Si at the [1-210](10-13) STGB in hcp Ru (tilt axis [1-210], boundary plane (10-13)), one solute atom per 0.67 nm² / r²SCAN (remark: not checked against measurements; the host has moments that may be an artifact) / E_seg^FS (substitutional site in bulk Ru → most stable site on either fracture surface, negative = bound) -1.59 eV